Q: What does DFT (PBE) give for a nanosheet of GaTiCl₆?
A: The EA is 5.27 eV.

Task: estimate the DFT (PBEsol) result for a neutral Ni vacancy (V_Ni) in rhombohedral FeNi (space group R3̄m) (Ni-rich limit, 32-atom supercell).
Answer: formation enthalpy 2.14 eV

Q: What does DFT (LDA) give for trigonal Al₂AsSb (space group P3m1)?
A: The computed electronic band gap is 0.22 eV.

Task: estimate the PBE+D3(BJ) result for the (0001) surface plane of corundum-type In₂O₃ (film 9.7 angstroms in thickness).
Answer: EA 4.84 eV
Experimentally, In2O3 (Ia-3) has an electron affinity of 4.5 eV.

Task: estimate the DFT (r2SCAN) result for a neutral Pd-on-Pt antisite (Pd_Pt) in L11 PdPt (Pd-rich limit, 32-atom supercell) (remark: doubtful: it includes the strain energy of another functional's geometry).
Answer: formation enthalpy 0.00 eV

Task: estimate the PET-OMat-S (machine-learned potential) result for a sheet of Ge2RhVTe6.
Answer: formation energy from the elements -0.22 eV/atom

Task: estimate the LAK result for orthorhombic Pt₄GeSi₃ (space group Pmc2₁).
Answer: DOS near EF (about ±0.4 eV) 0.230 states/eV per atom

Task: estimate the RPBE result for monoclinic VTa (space group P2₁/m).
Answer: DOS near EF (about ±0.2 eV) 1.544 states/eV per atom and average Fermi velocity 3.152 10⁵ m/s